SrIrRhB2 (I-4m2)
functional: HSE06 hybrid DFT
volume: 16 Å³ per atom